Calculations on OsSbTe [P21/c] with hybrid DFT (HSE06) yield a calculated electronic band gap of 1.45 eV.

With hybrid DFT (HSE06), we obtain for In₃AlO₆ [Ia3̄] a calculated electronic band gap of 3.14 eV.

With hybrid DFT (HSE06), we obtain for InGeS [R3̄m] a calculated electronic band gap of 1.05 eV.

In experiments on BaCuTeF (P4/nmm), the band gap is 2.3 eV (P4/nmm, 298 K, bulk). With r²SCAN+rVV10, we obtain for BaCuTeF [P4/nmm] a calculated electronic band gap of 1.17 eV.